PET-OMAD-S (machine-learned potential) run on YHf2Rh3 (P4/mmm) finished: E_f = -0.87 eV atom⁻¹
vdW-DF-C09 run on In2B3P4As (R3m) (remark: doubtful: it includes the strain energy of another functional's geometry) finished: E_f = 0.12 eV atom⁻¹